First-principles data

| crystal | space group | case | method | remark | result | experimental value |
|---|---|---|---|---|---|---|
| hexagonal Ti3Sn | - | under 3 GPa pressure | DFT-PBEsol | - | average DOS within approximately ±0.2 eV of the Fermi level 1.004 states/eV per atom; melting temperature 1898 K | Ti3Sn (P63/mmc) at ambient pressure: melting point = 1666 °C |
| ordered GaP0.2Sb0.8 | No. 123 | under 6 GPa pressure | DFT (r2SCAN) | doubtful | average DOS within approximately ±0.2 eV of the Fermi level 0.390 states/eV per atom | - |
| Hg3 S3 Sn1 Te1 | No. 25 | - | DFT-PBE | - | average DOS within approximately ±0.2 eV of the Fermi level 0.246 states/eV per atom | - |
| Sc2Ru3Ni3C2 (scandium ruthenium nickel carbide) | No. 115 | (001) biaxial strain, ε = -2% | DFT-PBE | - | average DOS within approximately ±0.2 eV of the Fermi level 0.630 states/eV per atom; E_strain 12.56 meV/atom; average of the two in-plane principal stresses (tension taken as positive) -8.195 GPa | - |
| TiVC2 (titanium vanadium carbide) | No. 166 | (11-20) biaxial strain, ε = -2% | DFT (r2SCAN) | - | average DOS within approximately ±0.2 eV of the Fermi level 0.386 states/eV per atom; Fermi velocity averaged over the Fermi surface 4.381 10⁵ m/s; E_strain 16.23 meV/atom; average of the two in-plane principal stresses (tension taken as positive) -13.98 GPa | - |
| SnCdTe2 (tin cadmium telluride) | No. 166 | under 3 GPa pressure | revTPSS | - | average DOS within approximately ±0.2 eV of the Fermi level 0.259 states/eV per atom; Fermi velocity averaged over the Fermi surface 6.760 10⁵ m/s | - |
| W3Mo2N5 | P-6m2 | +1.6% uniaxial strain along [11-20], other dimensions held | DFT (LDA) | - | average DOS within approximately ±0.2 eV of the Fermi level 0.562 states/eV per atom | - |
| A15 Mo3Al | Pm-3n | - | SCAN | - | average DOS within approximately ±0.2 eV of the Fermi level 0.423 states/eV per atom | - |
| In2Al2N3Sb | P3m1 | -2% biaxial strain in the (0001) plane | rev-vdW-DF2 | - | average DOS within approximately ±0.2 eV of the Fermi level 0.138 states/eV per atom; E_strain 11.65 meV/atom; average of the two in-plane principal stresses (tension taken as positive) -5.698 GPa | - |
| intermetallic TiCu | No. 187 | - | DFT (LDA) | - | average DOS within approximately ±0.2 eV of the Fermi level 0.986 states/eV per atom; Fermi velocity averaged over the Fermi surface 3.040 10⁵ m/s; stiffness matrix element C11 135.5 GPa; stiffness matrix element C12 165.3 GPa; stiffness matrix element C13 94.79 GPa; stiffness matrix element C33 287.2 GPa | - |
| intermetallic CaIr2 | No. 227 | in the unit cell of SrIr2 | WC | - | average DOS within approximately ±0.2 eV of the Fermi level 1.110 states/eV per atom | - |
| NbTiCSi | P4/mmm | - | LDA (VWN) | - | average DOS within approximately ±0.2 eV of the Fermi level 0.451 states/eV per atom; Fermi velocity averaged over the Fermi surface 4.742 10⁵ m/s | - |